Calculated properties

compound & symmetry & system & method & result \\
\hline
Fe3Ir4 & I4/mmm & - & r2SCAN & interband part of Im ε(ω) at a photon energy of 0.5 eV 133; interband part of Im ε(ω) at a photon energy of 0.75 eV 96; interband part of Im ε(ω) at a photon energy of 1 eV 72; interband part of Im ε(ω) at a photon energy of 1.25 eV 54; interband part of Im ε(ω) at a photon energy of 1.5 eV 38; interband part of Im ε(ω) at a photon energy of 2 eV 33 \\
LaNiC$_{2}$ & Amm2 & - & r2SCAN & ρλ along the worst axis 24.9 ×10⁻¹⁶ Ω m² \\
ScH$_{2}$I$_{3}$ & P6$_{3}$/mmc & - & HSE06 & theoretical minimum direct band gap 2.01 eV; theoretical band gap in the presence of spin-orbit coupling 1.99 eV; theoretical min. direct gap (incl. SOC) 1.99 eV \\
C$_{5}$H$_{9}$Cl$_{2}$N$_{3}$ & P2$_{1}$/c & - & HSE06 & theoretical bandgap 4.2 eV \\
La8Ni2C & C2/m & - & r2SCAN & modulus of rigidity (G) 13.0 GPa; Young's modulus 32.7 GPa; Poisson ratio 0.26; D$_{calc}$ 6.18 g/cm³; bulk modulus (K) 21.1 GPa; universal elastic anisotropy index 0.93 \\
Ta$_{4}$CoNi & P4/mcc & - & r2SCAN & mean atoms-in-molecules (AIM) basin volume for Ta 16.0 Å³; mean atoms-in-molecules (AIM) basin volume for Co 14.0 Å³; mean atoms-in-molecules (AIM) basin volume for Ni 14.3 Å³ \\
MnFe$_{3}$Al$_{4}$ & P4/mmm & - & r2SCAN & compression modulus 130 GPa \\
Y4BiSb2As & P2/m & - & r2SCAN+rVV10 & Y 4d PDOS at E$_{F}$ (states/eV/Y atom) 0.13; Bi 6s PDOS at E$_{F}$ (states/eV/Bi atom) 0.00; Bi 6p PDOS at E$_{F}$ (states/eV/Bi atom) 0.085; Sb 5s PDOS at E$_{F}$ (states/eV/Sb atom) 0.00; Sb 5p PDOS at E$_{F}$ (states/eV/Sb atom) 0.086; As 4s PDOS at E$_{F}$ (states/eV/As atom) 0.00 \\
Mg$_{8}$Au$_{2}$Sn & Cm & - & r2SCAN & width of the hyperbolic region 0.00 eV; absorptive part ε$_{2}$ of the interband dielectric function averaged from 800 to 2500 nm 47 \\
La$_{2}$Ir$_{7}$ & P6$_{3}$/mmc & 193Ir Mössbauer effect & r2SCAN & mean isomer shift δ with respect to metallic iridium 0.91 mm/s \\
Cs$_{3}$NbF$_{8}$ & P6$_{3}$mc & - & r2SCAN & principal component of the electric field gradient at the cesium site -5.07 ×10²¹ V/m²; η$_{Q}$(Cs) 0.14; magnitude of the Cs quadrupole coupling constant 0.420 MHz; highest pure quadrupole resonance frequency of cesium 0.090 MHz; principal component of the electric field gradient at the niobium site -4.93 ×10²¹ V/m²; η$_{Q}$(Nb) 0.00 \\
Ra$_{2}$MoF$_{8}$ & C2/m & - & r2SCAN+U & density of states effective mass for electrons 25 m_0; electron effective density of states (Nc) at 300 K 3.2e+21 per cm³; separation between the lowest conduction band and the next one of the same spin 2.86 eV; energy separation to the opposite-spin conduction band minimum 1.13 eV; effective mass of a hole (m*$_{h}$) 21 m_0; hole DOS effective mass 12 m_0 \\